{"compound": "Ba2BiPO6", "space_group": "Fm-3m", "method": "DD-PBE0", "calculated band gap [eV]": 4.34}